DFT results

We ran ωB97M(2) with measured sublimation enthalpies on the reaction Cu(acac)2(g) + 2 Al(CH3)3(g) → Cu(s) + 2 Al(acac)(CH3)2(g) + 2 CH3(g) (acac: acetylacetonate) (remark: the same calculation in ωB97M-V missed its lab check) and found that its reaction enthalpy at 298 K is -1.70 eV. We ran HSE06 on Ga-site Ag (Ag$_{\mathrm{Ga}}$) in ZB GaAs (overall spin moment 2 μB when the defect charge is 0, 1 μB when it is -1) and found that its mass-weighted displacement ΔQ between the charge states (0/-1) is 2.05 amu^½ Å and its largest displacement of an atom between the charge states (0/-1) is 0.07 Å. When the band of the Hf-Cl stretch of Cl bonded to Hf (one mode per cell) at the reacting site after the step HfCl4 → HfCl3* + Cl* on Ru(0001)-(2×2)-O (hcp hollow, 1/4 ML) (computational cell 1.0 nm² in area) is calculated with rev-vdW-DF2 (remark: not checked against measurements; the product may have lower forms), the infrared intensity (per cell, field normal to the surface) is 38 km/mol. When amorphous Ti60Si15N25 (melt-quenched) is calculated with r²SCAN on PBEsol geometries (remark: a learned potential made the glass), the rough share of the projected density of states at the Fermi level (on Ti) is 95 %, the rough share of the projected density of states at the Fermi level (on Si) is 2 % and the rough share of the projected density of states at the Fermi level (on N) is 3 %. When amorphous gallium zinc oxide (2:1 Ga:Zn) with one O replaced by F (on a threefold O site with Ga (1.82, 1.95 Å) and Zn (1.98 Å) neighbors in the defect-free host, Fermi energy at the conduction band edge, with respect to ½F$_2$ and ½O$_2$) is calculated with HSE06 (remark: a learned potential made the glass; not checked against measurements; one site in one model), the formation energy (charge +1) is -0.12 eV. We ran LAK on r²SCAN geometries on an O atom (bonded to 3 Ga; 2.82 Å from the defect) at an O vacancy holding one H (charge +1; as H on metal; the missing O was bonded to 3 Ga; nearest metals Ga at 1.9 Å, Ga at 2.2 Å, Ga at 2.2 Å, Ga at 3.2 Å and Ga at 3.4 Å) in amorphous Ga2O3 (remark: such values missed their lab check; a learned potential made the glass) and found that its quadrupole coupling C_Q of ¹⁷O is 5.26 MHz. We ran ωB97M-V//r²SCAN+rVV10 on the reaction Y* + 3 F* + 2 HNMe2(g) → Y vacancy + YF(NMe2)2(g) + 2 HF(g) at a top Y atom (originally bonded to 3 O and 3 F) on fluorinated bixbyite Y$_2$O$_3$(111) with 3.1 F/nm² (periodic surface cell, 1.94 nm² in area) (remark: r2SCAN+rVV10 missed its lab check on which materials etch) and found that its overall reaction energy per atom removed is 11.91 eV. When Sn on Ge's site next to interstitial Li in diamond-cubic Ge (Fd-3m) (at the measured lattice, charge +1, atom: Sn with 4 Ge at 2.57 to 2.63 Å and 1 Li at 2.89 Å, part of the defect) is calculated with r2SCAN, the Bader charge of Sn (ground state) is 0.24 e. We ran r²SCAN+rVV10//rev-vdW-DF2 on the reaction SiHCl3* → SiCl3* + H* on Si-terminated ZrSi2(021) (axes c < a < b) (remark: not checked against measurements) and found that its reaction energy (each species adsorbed separately) is -1.43 eV. We ran HSE06 on an O vacancy with one H inside, in amorphous InSiO (cation ratio In:Si = 14:1) (averaged over sites) (remark: a learned potential made the glass; not checked against measurements) and found that its reaction energy per H of filling the vacancy from H2 gas (negative if favourable) (charge +2 when empty and +1 when filled, Fermi level at the conduction band minimum) is 0.15 eV. When Ti-site W (W$_{\mathrm{Ti}}$) in tetragonal SrTiO$_3$ (overall spin moment 0 μB when the defect charge is +2, 1 μB when it is +1) is calculated with HSE06 (remark: depends on the cell's size; may include a distortion of the host itself; such barriers missed their lab check, and real ones can be far lower), the classical capture barrier from the configuration-coordinate curves (electron capture at charge +2) is 0.14 eV and the classical capture barrier from the configuration-coordinate curves (hole capture at charge +1) is 1.61 eV. When the aqueous cleavage of the Si-C bond of Si(OSiH3)2(OH)-CH3 (a cluster model of a low-k organosilicate) by OH⁻ with N(CH3)4⁺ (3 further explicit waters, etchant at 1 mol/L, its parts already together, associative path) is calculated with ωB97M-V/SMD//B3LYP-D4 (remark: this method missed its lab check; the change with temperature is unreliable; B3LYP-D4 and ωB97M-V disagree, so the saddle may be misplaced), the Gibbs energy barrier at 80 °C (largest rise from the reactants or any minimum reached first) is 140.0 kJ/mol and the log10 of the Eyring rate per bond in s⁻¹ (80 °C, 1 mol/L of preassociated etchant) is -7.8. We ran r²SCAN on HSE06 geometries on a Rh interstitial defect (Rh$_{\mathrm{i}}$) in 4H-SiC (4H polytype, charge +1, spin 1, about C3v symmetry, nucleus: C with 4 Si at 1.88 to 1.90 Å, 5.0 Å from the atom with the most spin, mean of 6 alike) (remark: the ground state is unsure) and found that its net spin on the atom (in its Voronoi cell) is 0.006 electrons. When Si on La's site next to a vacancy of O in hexagonal La2O3 (P-3m1) (charge 0, spin 1/2, on the O site with 4 La at a mean 2.39 Å, about Cs symmetry, nucleus: O with 4 La at 2.33 to 2.43 Å, 2.43 Å from the atom with the most spin, mean of 2 alike) is calculated with r²SCAN on HSE06 geometries (remark: this charge is never the stable one), the quadrupole coupling eQVzz/h of ¹⁷O is 0.90 MHz and the net spin on the atom (in its Voronoi cell) is 0.073 electrons. We ran LAK on r²SCAN geometries on a Ga atom (bonded to 4 O; 3.83 Å from the defect) at an O vacancy (charge 0; the missing O was bonded to 2 Ga and 1 Zn; nearest metals Ga at 1.2 Å, Ga at 1.6 Å, Zn at 2.5 Å, Ga at 3.1 Å and Ga at 3.3 Å) in amorphous Ga-Zn oxide (Ga:Zn = 5:1) (remark: such values missed their lab check; a learned potential made the glass) and found that its quadrupole coupling C_Q of ⁷¹Ga is -12.2 MHz. We ran rev-vdW-DF2 on In_4 on single-layer MoSe$_2$ (unreacted with the surface) (remark: the same calculation in r2SCAN+rVV10 missed its lab check) and found that its energy of the heaped or upright form less the flat-lying form is 0.64 eV.